Computed values

ScB$_3$O$_6$ (space group C2, no. 5) by GGA-PBE → ρ$_{calc}$ 2.417 g/cc, nearest-neighbor distance averaged over all atoms 1.445 Å, lattice parameter a 6.101 Å, b-axis lattice constant 5.985 Å, unit cell dimension c 6.533 Å, conventional-cell β 92.80 degrees
ordered Sn$_{0.5}$Si$_{0.5}$C (space group P3m1, no. 156), P3m1 configuration, 38% heteroatomic pairs by GGA-PBEsol → ρ$_{calc}$ 5.431 g/cc, nearest-neighbor distance averaged over all atoms 1.962 Å, lattice parameter a 3.319 Å, unit cell dimension c 21.90 Å
PbMgC$_2$N$_4$ (space group C2/m, no. 12) by GGA-PBE → ρ$_{calc}$ 4.553 g/cc, nearest-neighbor distance averaged over all atoms 1.530 Å, lattice parameter a 10.01 Å, b-axis lattice constant 3.559 Å, unit cell dimension c 6.513 Å, conventional-cell β 101.6 degrees
Ga$_4$As$_2$NSb (space group Pm, no. 6) by GGA-PBE → ρ$_{calc}$ 5.418 g/cc, nearest-neighbor distance averaged over all atoms 2.265 Å, lattice parameter a 5.526 Å, b-axis lattice constant 3.925 Å, unit cell dimension c 7.976 Å, conventional-cell β 90.41 degrees
ordered Zr$_{0.5}$Ti$_{0.5}$N (space group P4/mmm, no. 123) by r2SCAN meta-GGA → ρ$_{calc}$ 6.335 g/cc, nearest-neighbor distance averaged over all atoms 2.215 Å, lattice parameter a 3.144 Å, unit cell dimension c 4.431 Å, smallest separation between any titanium atom and another atom 2.215 Å
ReSSe (space group P3m1) by PBE+D3(BJ) → ρ$_{calc}$ 9.232 g/cc, nearest-neighbor distance averaged over all atoms 2.451 Å, lattice parameter a 3.148 Å, unit cell dimension c 24.92 Å, ⟨d$_{NN}$⟩ (Re site, 6-fold coordination) 2.470 Å
ErCuSn (space group F-43m) by GGA-PBEsol → ρ$_{calc}$ 8.874 g/cc, nearest-neighbor distance averaged over all atoms 2.769 Å, lattice parameter a 6.396 Å, ⟨d$_{NN}$⟩ (Cu site, 8-fold coordination) 2.769 Å
GeSc$_4$Te$_7$ (space group P$\bar{3}$m1, no. 164) by rVV10 → ρ$_{calc}$ 5.231 g/cc, nearest-neighbor distance averaged over all atoms 2.921 Å, lattice parameter a 4.189 Å, unit cell dimension c 23.93 Å, ⟨d$_{NN}$⟩ (Sc site, 6-fold coordination) 2.976 Å
ordered Ga$_2$S$_{1.5}$Se$_{1.5}$ (space group P2/m, no. 10) by PBE+D3(BJ) → ρ$_{calc}$ 4.971 g/cc, nearest-neighbor distance averaged over all atoms 2.452 Å, lattice parameter a 6.291 Å, b-axis lattice constant 3.615 Å, unit cell dimension c 8.989 Å, conventional-cell β 90.29 degrees
Al2InN3 (space group Immm) by GGA-PBEsol → ρ$_{calc}$ 5.932 g/cc, nearest-neighbor distance averaged over all atoms 2.047 Å, lattice parameter a 2.997 Å, b-axis lattice constant 4.329 Å, unit cell dimension c 9.100 Å, ⟨d$_{NN}$⟩ (Al site, 6-fold coordination) 2.105 Å
Ag$_3$Ru$_7$ (space group P$\bar{6}$m2, no. 187) by GGA-PBEsol → ρ$_{calc}$ 11.99 g/cc, nearest-neighbor distance averaged over all atoms 2.636 Å, lattice parameter a 2.722 Å, unit cell dimension c 22.25 Å, ⟨d$_{NN}$⟩ (Ag site, 12-fold coordination) 2.811 Å
GaLiCs$_2$Cl$_6$ (space group P4/mmm, no. 123) by GGA-PBEsol → ρ$_{calc}$ 3.560 g/cc, nearest-neighbor distance averaged over all atoms 2.603 Å, lattice parameter a 4.996 Å, unit cell dimension c 10.38 Å, average distance from the Cl site to its first coordination shell 2.446 Å
cubic perovskite SnSrO$_3$ by GGA-PBE → ρ$_{calc}$ 6.074 g/cc, lattice parameter a 4.112 Å; vs experiment: SnSrO3 (perovskite, Pnma): density 6.434 g/cm³ (from unit-cell volume)
Li3In (space group Fm-3m) by GGA-PBE → ρ$_{calc}$ 3.071 g/cc, nearest-neighbor distance averaged over all atoms 2.877 Å, lattice parameter a 6.644 Å, ⟨d$_{NN}$⟩ (In site, 8-fold coordination) 2.877 Å
TaZnSrO$_4$ (space group I4mm, no. 107) by GGA-PBEsol → ρ$_{calc}$ 6.826 g/cc, nearest-neighbor distance averaged over all atoms 1.997 Å, lattice parameter a 3.885 Å, unit cell dimension c 12.83 Å, ⟨d$_{NN}$⟩ (Ta site, 6-fold coordination) 1.999 Å
ordered Cd$_{0.5}$Zn$_{0.5}$S (space group P3m1, no. 156) by GGA-PBE → ρ$_{calc}$ 4.355 g/cc, nearest-neighbor distance averaged over all atoms 2.412 Å, lattice parameter a 4.008 Å, unit cell dimension c 6.630 Å, ⟨d$_{NN}$⟩ (Cd site, 4-fold coordination) 2.531 Å
Cd2SeTe (space group P4/nmm), started as Pmn21 by r²SCAN+rVV10 → ρ$_{calc}$ 7.061 g/cc, nearest-neighbor distance averaged over all atoms 2.820 Å, lattice parameter a 4.155 Å, unit cell dimension c 11.75 Å, smallest separation between any cadmium atom and another atom 2.758 Å
CaO$_2$ (space group I4/mmm, no. 139) by r2SCAN meta-GGA → ρ$_{calc}$ 3.308 g/cc, nearest-neighbor distance averaged over all atoms 1.817 Å, lattice parameter a 3.282 Å, unit cell dimension c 6.718 Å, ⟨d$_{NN}$⟩ (Ca site, 10-fold coordination) 2.473 Å; vs experiment: density 3.23 g/cm³, a = 3.54, c = 5.91 Å (C11)
ZnCd$_4$S$_3$Te$_2$ (space group I4mm, no. 107) by DFT-LDA → ρ$_{calc}$ 6.607 g/cc, nearest-neighbor distance averaged over all atoms 2.575 Å, lattice parameter a 3.963 Å, unit cell dimension c 27.73 Å, ⟨d$_{NN}$⟩ (Zn site, 5-fold coordination) 2.700 Å
MnPTe$_3$ (space group C2, no. 5) by rev-vdW-DF2 → ρ$_{calc}$ 5.948 g/cc, nearest-neighbor distance averaged over all atoms 2.491 Å, lattice parameter a 7.335 Å, b-axis lattice constant 11.15 Å, unit cell dimension c 6.839 Å, conventional-cell β 110.6 degrees
MoVO$_5$ (space group I4mm, no. 107) by GGA-PBEsol → ρ$_{calc}$ 3.306 g/cc, nearest-neighbor distance averaged over all atoms 1.805 Å, lattice parameter a 5.065 Å, unit cell dimension c 8.884 Å, ⟨d$_{NN}$⟩ (V site, 5-fold coordination) 1.811 Å
Ta$_2$O$_5$ (space group Pbam, no. 55) by GGA-PBEsol → ρ$_{calc}$ 6.018 g/cc, nearest-neighbor distance averaged over all atoms 1.864 Å, lattice parameter a 5.710 Å, b-axis lattice constant 11.95 Å, unit cell dimension c 3.574 Å, smallest separation between any tantalum atom and another atom 1.821 Å; vs experiment: Ta2O5 (phase not stated): density 7.8 g/cm³
ZrSi5C4Ge2 (space group R3) by r2SCAN meta-GGA → ρ$_{calc}$ 4.188 g/cc, nearest-neighbor distance averaged over all atoms 2.004 Å, lattice parameter a 5.928 Å, unit cell dimension c 16.61 Å, ⟨d$_{NN}$⟩ (Zr site, 4-fold coordination) 2.420 Å
AlScO$_3$ (space group Cm, no. 8) by GGA-PBEsol → ρ$_{calc}$ 3.828 g/cc, nearest-neighbor distance averaged over all atoms 1.877 Å, lattice parameter a 11.76 Å, b-axis lattice constant 3.087 Å, unit cell dimension c 5.753 Å, conventional-cell β 94.53 degrees; vs experiment: AlScO3 (perovskite, Pnma): density 4.28 g/cm³
AlB$_2$P$_3$ (space group P3m1, no. 156) by PBE+D3(BJ) → ρ$_{calc}$ 2.573 g/cc, nearest-neighbor distance averaged over all atoms 2.014 Å, lattice parameter a 3.200 Å, unit cell dimension c 20.59 Å, ⟨d$_{NN}$⟩ (P site, 3-fold coordination) 2.028 Å
CuGeSTe (space group R3m, no. 160) by GGA-PBEsol → ρ$_{calc}$ 6.487 g/cc, nearest-neighbor distance averaged over all atoms 2.577 Å, lattice parameter a 3.753 Å, unit cell dimension c 18.62 Å, ⟨d$_{NN}$⟩ (Cu site, 3-fold coordination) 2.431 Å
ordered Hg$_{0.5}$Cd$_{0.5}$Te (space group P$\bar{4}$m2, no. 115) by GGA-PBE → ρ$_{calc}$ 6.444 g/cc, nearest-neighbor distance averaged over all atoms 2.873 Å, lattice parameter a 4.698 Å, unit cell dimension c 6.633 Å, ⟨d$_{NN}$⟩ (Cd site, 4-fold coordination) 2.870 Å
L12 Al$_3$Zr by GGA-PBEsol → ρ$_{calc}$ 4.233 g/cc, nearest-neighbor distance averaged over all atoms 2.880 Å, lattice parameter a 4.072 Å, ⟨d$_{NN}$⟩ (Zr site, 12-fold coordination) 2.880 Å; vs experiment: a = 4.073 Å (L1_2, metastable cubic phase); Al3Zr (tetragonal, I4/mmm): density 4.1 g/cm³
body-centered cubic Li, relaxed from bcc by GGA-PBEsol → ρ$_{calc}$ 0.568 g/cc, nearest-neighbor distance averaged over all atoms 2.977 Å, lattice parameter a 3.437 Å, smallest separation between any lithium atom and another atom 2.977 Å; vs experiment: density 0.53 g/cm³ (bcc, 293 K), a = 3.509 Å (bcc, 293 K)
GeSc2S2Te2 (space group R3m) by rev-vdW-DF2 → ρ$_{calc}$ 4.347 g/cc, nearest-neighbor distance averaged over all atoms 2.623 Å, lattice parameter a 3.715 Å, unit cell dimension c 46.21 Å, ⟨d$_{NN}$⟩ (Sc site, 6-fold coordination) 3.163 Å
Al$_2$BiLa$_3$O$_9$ (space group P4/mmm, no. 123) by GGA-PBEsol → ρ$_{calc}$ 7.101 g/cc, nearest-neighbor distance averaged over all atoms 2.078 Å, lattice parameter a 4.045 Å, unit cell dimension c 11.77 Å, ⟨d$_{NN}$⟩ (Bi site, 6-fold coordination) 2.111 Å
AsTaO$_4$ (space group Cmmm, no. 65) by GGA-PBEsol → ρ$_{calc}$ 7.366 g/cc, nearest-neighbor distance averaged over all atoms 2.004 Å, lattice parameter a 6.732 Å, b-axis lattice constant 6.897 Å, unit cell dimension c 3.107 Å, ⟨d$_{NN}$⟩ (As site, 6-fold coordination) 2.114 Å